Simulation summary

With r2SCAN+rVV10, we obtain for InTi<sub>2</sub>AlSb<sub>4</sub> (space group R3m) a density of states within about 0.2 eV of the Fermi energy of 0.344 states/eV per atom, a spin polarisation of the electronic states near the Fermi level of 42.58 % and a largest local spin magnetic moment μ<sub>spin</sub> of 1.210 μB.

With r2SCAN+rVV10, we obtain for PtAg<sub>2</sub>Cu<sub>3</sub> (space group P2/m) a density of states within about 0.2 eV of the Fermi energy of 0.299 states/eV per atom.

Calculations on In2AlNAs2 (space group P3m1) with mBEEF yield a density of states within about 0.2 eV of the Fermi energy of 0.100 states/eV per atom.

Calculations on PdSi2 (space group Fm-3m) with MVS yield a density of states within about 0.2 eV of the Fermi energy of 0.268 states/eV per atom and a mean Fermi velocity ⟨v<sub>F</sub>⟩ of 8.040 10⁵ m/s.

With r²SCAN, we obtain for Hf<sub>2</sub>Mo (space group Cmcm) (-1% axial strain in the [010] direction) a density of states within about 0.2 eV of the Fermi energy of 1.022 states/eV per atom.

With SOGGA11, we obtain for Ti<sub>2</sub>NbMg (space group P4/mmm) (keeping the Ti<sub>2</sub>NbIn lattice) a density of states within about 0.2 eV of the Fermi energy of 1.360 states/eV per atom and a mean Fermi velocity ⟨v<sub>F</sub>⟩ of 2.478 10⁵ m/s.

With HSE, we obtain for V<sub>2</sub>Pd (space group P4/nmm) (at 2 GPa) a density of states within about 0.2 eV of the Fermi energy of 0.611 states/eV per atom.

With LDA, we obtain for W2Ru3Ag3 (space group Amm2) a density of states within about 0.2 eV of the Fermi energy of 0.605 states/eV per atom.

With r²SCAN, we obtain for Y<sub>2</sub>ZnIn (space group P4/mmm) a density of states within about 0.2 eV of the Fermi energy of 0.634 states/eV per atom and a mean Fermi velocity ⟨v<sub>F</sub>⟩ of 3.740 10⁵ m/s.

With AM05, we obtain for Ta2NiSi2 (space group Immm) a density of states within about 0.2 eV of the Fermi energy of 0.248 states/eV per atom.

Calculations on Ti2V2Au (space group I4/mmm) with LDA yield a density of states within about 0.2 eV of the Fermi energy of 0.975 states/eV per atom.

With HSE, we obtain for Zr<sub>5</sub>NbAu<sub>2</sub> (space group P-4m2) a density of states within about 0.2 eV of the Fermi energy of 0.616 states/eV per atom, a polycrystalline shear modulus in the Voigt-Reuss-Hill approximation of 73.16 GPa, a modulus of elasticity (Hill average) of 186.2 GPa, a second-order elastic constant C<sub>11</sub> of 256.9 GPa, a second-order elastic constant C<sub>12</sub> of 68.36 GPa and a second-order elastic constant C<sub>13</sub> of 75.45 GPa.